Calculated properties

Crystal	System	Theory	Calculated smallest direct gap [eV]
SrTe (strontium telluride)	(110) thin film, roughly 9 Å in thickness, outermost Sr sites occupied by Ba	PBE	1.657